r2SCAN+rVV10 gives monoclinic AsF₆ISe₆ (space group P2/c) an electron mass (along c) of 0.45 m_e, an electron mass (along b) of 4.6 m_e and an electron mass (normal to the bc plane) of 7.9 m_e.

DFT (r2SCAN) gives orthorhombic H₂NaPd₃ (space group Cmmm) an interband ε2 (0.5 eV) of 12, an interband ε2 (0.75 eV) of 15, an interband ε2 (1 eV) of 16, an interband ε2 (1.25 eV) of 17, an interband ε2 (1.5 eV) of 16 and an interband ε2 (2 eV) of 14.

hybrid DFT (HSE06) gives TlAgFeCl5 (space group C2/c) a calculated least direct gap of 1.93 eV and a calculated band gap with spin-orbit coupling of 1.90 eV.

DFT (r2SCAN) gives tetragonal As₄Cu₆Sr (space group I4/mmm) a formation energy of -0.26 eV per atom.

DFT (r2SCAN) predicts that Pd2Cu2Ag2Au (space group C2/m) has a shear modulus of 38.7 GPa, a Young's modulus of 107 GPa, a Poisson ratio of 0.38, a density of 11.9 g/cm³, a hydrostatic bulk modulus of 145 GPa and a universal anisotropy index of 1.8.

DFT (r2SCAN) predicts that chalcopyrite As₂BeSi has an electron effective mass of 0.34 electron masses.

DFT (r2SCAN) gives Sc6Zn2CO (space group Fm-3m) a volume of 17.3 Å³ per atom.

DFT (r2SCAN) predicts that tetragonal CrFeIr₂ (space group P4/mmm) has a sizes of spin moments (with spin-orbit coupling, Cr) of 2.67 μB and a sizes of spin moments (with spin-orbit coupling, Fe) of 3.08 μB.